Simulation summary

r²SCAN gives CdMgGe₂P₄ (I4̄, tetragonal) a strongest infrared line of 375 cm-1, a strongest infrared line's intensity of 858 km/mol, a total infrared intensity of 2670 km/mol and a highest polar longitudinal frequency of 404 cm-1.

r²SCAN+rVV10 predicts that K2NaInAs2 (Ibam) has a highest mode slope of 11.2 cm-1/GPa, a highest mode Gruneisen parameter of 1.33, a least Gruneisen parameter of modes from 50 cm-1 of 0.6 and a bulk modulus of 25 GPa.

r²SCAN + SOC predicts that BiAgSeS (P6₃mc, hexagonal) (remark: The undoped crystal's own electrons and holes change the coefficient by 10 μV/K or more up to 10¹⁹ per cm³ at 600 K and up to 10²⁰ at 900 K, and the second set's often at heavier doping and lower temperature too. Those values, of which some even have their sign reversed, hang on the gap, and on giving electrons and holes the same relaxation time. r2SCAN usually makes a gap too narrow. HSE06 gives these bands a gap of 0.85 eV) has a undoped carriers of each sign (600 K) of 3.6e+17 per cm³ and a undoped carriers of each sign (900 K) of 4.9e+18 per cm³.

HSE06 + SOC gives conduction electrons in Cu₂GeO₃ (Cc, monoclinic) a Seebeck coefficient at 900 K (doping 1e+18 per cm³) of -562 μV/K, a Seebeck coefficient at 900 K (doping 1e+19 per cm³) of -365 μV/K and a Seebeck coefficient at 900 K (doping 1e+20 per cm³) of -179 μV/K.